Calculated properties

Task: estimate the HSE06 + Boltzmann transport with a constant relaxation time result for hexagonal Lu5In3 intermetallic (P63/mcm) (DFT-r2SCAN optimised crystal structure) (remark: the same calculation in r2SCAN missed its lab check on Hall coefficients for a constant mean free path; a lower, magnetic state may exist; a component's sign depends on the scattering that is assumed).
Answer: ordinary Hall coefficient for B ∥ a and ω_cτ ≪ 1 at 295 K (R_H < 0 for electrons) -2.75 ×10⁻¹⁰ m³/C, ordinary Hall resistivity per unit field ρ_H/B at 295 K for weak B along c (negative for electron-like conduction) 0.625 ×10⁻¹⁰ m³/C and direction-averaged ordinary low-field Hall coefficient R_H at 295 K (negative for electrons) -1.63 ×10⁻¹⁰ m³/C

Task: estimate the ωB97M-V//ωB97X-D3(BJ) result for the gas-phase ion-pair formation e⁻ + Si(SiMe3)F3 → Si(SiMe3)F2⁺ + F⁻ + e⁻ (remark: not checked against measurements).
Answer: thermochemical threshold E_th(0 K) 10.09 eV

Q: What does PBEsol ΔSCF on r2SCAN+rVV10 geometries give for a surface Mo atom (bonded to O and 10 Mo, and to O of the adsorbate; 1.1 Å below the adsorbate-free surface's top heavy atom; one of 3 alike) beside reacted RuO4 (split into O3Ru (on Mo) and O (on Mo)) on Mo(110) slab with a p(2×1) array of O adatoms in threefold-coordinated hollows (½ monolayer) (surface concentration Γ = 0.89 nm⁻²) (remark: its lab check passed, but had no case like this; other products may be lower)?
A: The Mo 3d5/2 core-level binding energy (CLBE, Fermi-level reference, aligned to one measured peak) is 228.18 eV and the Mo 3d5/2 chemical shift referenced to the substrate's own Mo 3d5/2 line is 0.28 eV.

Task: estimate the transition-state theory on r2SCAN+rVV10 result for the reaction Ru(PhEt)(Et-chd) → Ru(PhEt)* + Et-chd* (Ru(PhEt)(Et-chd) = (1-ethyl-1,4-cyclohexadiene)(ethylbenzene)ruthenium) at a full inhibitor layer of trimethoxy(propyl)silane (bound by Si(nPr)(OMe)3 → SiC6H15O3* + ½ H2; 1.9 per nm²), less one molecule per cell, on clean (0001) surface of ruthenium (surface cell area 1.57 nm², p = 10 Pa) (remark: not checked against measurements; a by-product's leaving isn't counted; an upper limit; with estimated vibrations).
Answer: log10 of the net turnover frequency in s⁻¹ at 150 °C, neglecting competing reactions 4.2, log10 of the net turnover frequency in s⁻¹ at 250 °C, neglecting competing reactions 4.1 and log10 of the net turnover frequency in s⁻¹ at 350 °C, neglecting competing reactions 4.1

Task: estimate the PBEsol on HSE06 geometries result for interstitial Mn in diamond cubic Si (Fd-3m) (charge 0, spin 3/2, about C3v symmetry, nucleus: Si with 4 Si at 2.34 to 2.42 Å and 1 Mn at 2.43 Å, 2.43 Å from the atom with the most spin, mean of 3 alike).
Answer: net spin within the atom's Voronoi cell 0.070 electrons

Q: What does r2SCAN ΔSCF on r2SCAN+rVV10 geometries give for a C atom (bonded to O, and to 3 Rh of the surface) of intact adsorbed CO on pristine rhodium (111) substrate (surface concentration Γ = 1.01 nm⁻²)?
A: The C 1s core-level binding energy (CLBE, Fermi-level reference, aligned to one measured peak) is 285.24 eV.

Q: What does r2SCAN-D4//ωB97X-D3(BJ) give for gaseous ZnH(NiPr2) (name: (diisopropylamido)hydridozinc) (remark: not checked against measurements)?
A: The vertical IP is 7.25 eV and the adiabatic IP is 7.03 eV.

Task: estimate the r2SCAN+rVV10 result for the reaction BuCCH → C6H9* + H* (by C-H scission, opening one of the surface's Si-N bonds; BuCCH = 1-hexyne) on amorphous Si3N4 film surface with NH2 and NH site densities of 4.3 and 4.3 nm⁻², respectively (lateral cell area: 1.16 nm²) (remark: one patch of a glass that a learned potential made; the slab has a lower form).
Answer: H–N separation at the saddle point for the bond that forms 1.02 Å, C–Si separation at the saddle point for the bond that forms 2.63 Å, d_TS(C–H) of the bond cleaved in the reaction 2.02 Å, d_TS(N–Si) of the bond cleaved in the reaction 1.90 Å, TS imaginary frequency (lower bound) 154 cm^-1 and ΔZPE‡ relative to the separated reactants 0.06 eV

Q: What does r2SCAN+rVV10 give for a C atom (bonded to 3 H and N; one of 4 alike) of intact adsorbed SiMe2(NMe2)2 on bare cubic TaN(100), distorted (coverage 0.65 per nm²) (remark: the thin slab distorts; the surface is metastable, as it has a lower form; partly dissociated, with a bond stretched by over 18%)?
A: The minimum bond distance r_min(C–H) is 1.09 Å, the longest C–H bond length is 1.10 Å, the interatomic distance between bonded C and N atoms is 1.47 Å and the height above the topmost non-hydrogen atom of the adsorbate-free surface is 2.3 Å.

Task: estimate the PBEsol (partly with r2SCAN force constants) + T-matrix and Boltzmann transport result for the point defect C_{B} in zincblende boron nitride (charge state -1, off-center C, free-carrier scattering neglected, defect concentration 1×10²⁰ cm⁻³, 300 K, RTA) (remark: the same calculation in r2SCAN missed its lab check on dopants that give free carriers; the defect's scattering is probably a little low).
Answer: cut-off frequency below which phonon modes account for 50% of the lattice heat conduction 7.0 THz and phonon mean free path at 50% cumulative thermal conductivity 440 nm

Q: What does PBEsol give for the band of the torsion of OH bonded to Hf (one mode per cell) at the reacting site before the step O-H* + ZnEt2 → O-ZnEt* + C2H6 on hydroxylated monoclinic HfO2(-111) slab carrying 2.3 bridging and 2.3 terminal OH groups per square nanometer (lateral cell size 1.3 nm²) (remark: such values missed their lab check in r2SCAN+rVV10)?
A: The harmonic frequency is 537 cm^-1.

Q: What does r2SCAN-D4//ωB97X-D3(BJ) give for the gas-phase dissociative electron attachment e⁻ + AlCpCl → AlCl + Cp⁻ (remark: not checked against measurements)?
A: The thermochemical threshold E_th(0 K) is 0.14 eV.

Task: estimate the r2SCAN-D4//PBE0-D3(BJ) result for the gas-phase reaction AlF3 + NH3 → AlF2(NH2) + HF (remark: not checked against measurements).
Answer: reaction enthalpy change, ΔH_rxn (298 K) 76.0 kJ mol⁻¹

Q: What does r2SCAN give for Ru vacancy migration along the Σ3 [1-10](111) symmetric tilt GB of RuAl (CsCl structure) (remark: not checked against measurements)?
A: The segregation energy referenced to the identical defect in bulk RuAl (negative values favor segregation) is -0.66 eV.

Q: What does transition-state theory on r2SCAN+rVV10 give for the reaction OH* + EtSH → SEt* + H2O (surface group's replacement) on hydroxylated anatase TiO2(001), with 4.7 terminal OH per nm² (1.28 nm² cell) (remark: not checked against measurements; the barrier may be largely the molecule's release from another site; the products lie above the transition state)?
A: The log10 of the reaction rate per free site in s⁻¹ from the gas at 1 Torr and 100 °C is -0.5, the log10 of the reaction rate per free site in s⁻¹ from the gas at 1 Torr and 200 °C is -0.2, the log10 of the reaction rate per free site in s⁻¹ from the gas at 1 Torr and 300 °C is 0.0, the log10 of the reaction rate per free site in s⁻¹ from the gas at 1 Torr and 400 °C is 0.2, the base-10 logarithm of the rate constant (s⁻¹) at 100 °C, with the adsorbed state as the initial state is 3.4 and the base-10 logarithm of the rate constant (s⁻¹) at 200 °C, with the adsorbed state as the initial state is 5.4.

Q: What does r2SCAN give for Pt solute at the Σ3 (111)[1-10] STGB in fcc Cu (preferred segregation site, areal solute density 1/0.66 nm⁻²)?
A: The smallest Pt-Cu spacing around the Pt solute is 2.57 Å, the net Bader charge of the Pt solute is -0.74 e and the Voronoi volume of the Pt solute is 12.1 Å3.

Task: estimate the HSE06 result for a missing oxygen atom near the interface of o-Hf0.5Zr0.5O2(100) on a-SiO2 (0.7 Å into the orthorhombic Hf0.5Zr0.5O2 from interface 1, total charge +1, reaction: H in the O vacancy → the vacancy + H on a nearby anion) (remark: one path at one site in one model; not checked against measurements).
Answer: barrier for the forward reaction 2.99 eV, E_a,rev 0.41 eV and E_FS − E_IS 2.58 eV

Q: What does ωB97M-V/SMD//B3LYP-D4 give for the aqueous cleavage of the Si-O bond of Si(CH3)3-OSiH3 (a cluster model of a low-k organosilicate) by water (helped by H2PO4⁻) (extra explicit H2O: 3, etchant: 1 mol/L, pathway: direct, no adduct) (remark: this method missed its lab check)?
A: The electronic energy of the reactant complex relative to the isolated reactants is -30.4 kJ mol⁻¹, the electronic energy of the transition state relative to the separated reactants (Si-O forms, Si-O breaks and 4 H transfers) is 83.3 kJ/mol and the E_elec(PC) rel. to isolated reactants is -20.6 kJ mol⁻¹.

Task: estimate the LAK ΔSCF on r2SCAN geometries result for an In atom (with a share of the trapped electrons; neighbours O at 2.14, 2.21, 2.24 and 2.36 Å; nearest metal Ga at 2.80 Å; 1.82 Å from the defect) at an O vacancy (charge 0; the missing O was bonded to 1 In, 1 Ga and 1 Zn; nearest metals Ga at 1.6 Å, In at 1.8 Å, Zn at 1.9 Å, Zn at 3.1 Å and Zn at 3.1 Å) in low-density a-InGaZnO4 model with ρ = 5.53 g·cm⁻³ (remark: not checked against measurements; a learned potential made the glass; includes a lasting rearrangement of the glass).
Answer: E_B(In 3d) − ⟨E_B(In 3d, defect-free film)⟩ -0.38 eV

Q: What does PBEsol give for Hf-doped rutile TiO2 (1 Hf replacing Ti in 8 formula units) (monodomain C2/m phase under (001) epitaxial strain of -2%, referred to ideal rutile axes a ≤ b, fixed-strain response at 0 K) (remark: the same calculation in r2SCAN+rVV10 missed its lab check; undoped rutile TiO2 comes out much too soft)?
A: The out-of-plane ε_r between E = −1 and +1 MV/cm is 262, the induced OOP polarization at a bias field of 1 MV/cm is 23.13 μC cm⁻² and the dielectric energy storage density under a field of 1 MV/cm perpendicular to the film is 9.55 J/cm³.

Task: estimate the LDA on r2SCAN+rVV10 geometries result for a shorted capacitor of wurtzite Al0.67Sc0.33N (0001) between Ru(0001) electrodes (8 cation planes thick, ordered alloy with zigzag chains of the rarer cation, hcp Ru strained to fit the film, abrupt single-domain model) (remark: not checked against measurements).
Answer: out-of-plane E-field in the film (negative if depolarizing) 1.6 MV/cm

Q: What does r2SCAN give for P42/mnm SnO2 containing 8.6×10²⁰ H atoms/cm³ in place of 1.56% of the O atoms (non-SOC calculation, ordered array of neutral impurities, host at its undoped r2SCAN lattice constants) (remark: the same calculation in HSE06 missed its lab check)?
A: The calculated dopant-induced band-gap change ΔE_g between host-derived band edges is 0.195 eV.

Task: estimate the r2SCAN with HSE06 band edges result for the point defect Ga_{Si} in 4H-silicon carbide (site 2b, first shell 4 × C at 1.89 Å on average, in the dopant's best-case growth limit, with Ga at 0 eV and Si at -0.59 eV versus their elemental reference phases) (remark: not checked against measurements).
Answer: defect formation energy at the valence band maximum (q = 0) 2.36 eV, defect formation energy at the valence band maximum (q = -1) 2.73 eV and defect formation energy at mid-gap 1.16 eV

Q: What does ωB97M-V//ωB97X-D3(BJ) give for the gas-phase DEA reaction C2F3Br + e⁻ → C2F3⁻ + Br (parent molecule: bromotrifluoroethylene) (remark: not checked against measurements)?
A: The thermochemical threshold E_th(0 K) is 1.06 eV.

Task: estimate the DLPNO-CCSD(T)/CBS//B3LYP-D4 plus ωB97M-V/SMD solvation result for the breaking of the Si-O bond in a cluster model of SiO2, Si(OH)3-OSiH3, on reaction with H3PO4 in the aqueous phase (with 3 extra explicit water molecules and 1 M etchant, via an associative route) (remark: this method missed its lab check; in ωB97M-V/SMD it lies below a neighboring minimum, so is no barrier from that side).
Answer: relative free energy of the second transition structure (H transfer) at 25 °C, with the sum of the isolated reactants set to zero 77.3 kJ mol⁻¹ and relative Gibbs energy of TS3 (Si-O scission, 25 °C, separated reactants = 0) 74.8 kJ mol⁻¹

Task: estimate the r2SCAN result for Zr2Al (I4/mcm) (remark: not checked against measurements).
Answer: electron-phonon coupling parameter 0.548, λ_tr (∥ a) 0.553, λ_tr along the c axis 0.592 and logarithmic mean phonon energy, ω_log 15.3 meV

Q: What does HSE06 give for In_{i} migration in hafnon (hafnium orthosilicate) (path: the lowest for long-range travel along one line, charge +3) (remark: not checked against measurements)?
A: The migration barrier is 0.31 eV.

Q: What does DD-PBE0 give for N on O's site in amorphous In-Ga-Zn oxide (In:Ga:Zn = 3:2:1) (at an O site originally bonded to Ga at 1.98 Å, Ga at 2.11 Å, In at 2.12 Å, In at 2.19 Å, Fermi level at the conduction band minimum, against ½N2 and ½O2) (remark: a learned potential made the glass; not checked against measurements, and a related check on crystals missed; one site in one model)?
A: The charged-state formation energy (q = +1) is 6.35 eV and the charged-state formation energy (q = -1) is 3.46 eV.

Q: What does PBE0-D3(BJ)//ωB97X-D3(BJ) give for the gas-phase dissociation NEtMe → C2H5 + NMe (parent molecule: ethylmethylaminyl radical) (remark: not checked against measurements)?
A: The BDE(0 K) is 3.04 eV.

Q: What does ωB97M-V/C-PCM//B3LYP-D4 give for the aqueous cleavage of the Si-O bond of SiF3-OSi(CH3)3 (a cluster model of a silylated oxide or low-k film) by OH⁻ (3 further explicit waters, etchant at 1 mol/L, associative path) (remark: this method missed its lab check; no saddle was found, so a constrained structure stands in for it)?
A: The first transition-state free energy with respect to infinitely separated reactants (silicon–oxygen bond formation and hydrogen transfer, 25 °C) is 44.3 kJ mol⁻¹.

Task: estimate the PBEsol on rescaled r2SCAN geometries result for F_{i} migration in cubic IrAl intermetallic (Pm-3m) (remark: not checked against measurements; the real crystal is probably full of vacancies, unlike this ideal one).
Answer: E_m (3D diffusion, without ZPE) 0.35 eV and 3D diffusion barrier with r2SCAN zero-point correction 0.34 eV

Task: estimate the PBEsol result for BaSb2 (P21/m) (r2SCAN structure, axes b < a < c) (remark: without dispersion, so weakly bound layers or chains may lie too far apart).
Answer: resistivity × mean free path (constant MFP, based on direction-averaged conductivity) 135 ×10⁻¹⁶ Ω m²